Calculated properties

derived from strained cells' stresses (r2SCAN+rVV10) predicts that PbCsSb in P63mc (temperature: 600, bands: hse06, carriers: holes, doping: 19) has a speed of longitudinal sound of 2.5 km/s.
r2SCAN predicts that K3CsO in Pnma has a volume of 51 Å³/atom.